compound	functional	E_surf [J/m²]
(310) gamma-magnesium orthogermanate surface	r2SCAN	1.86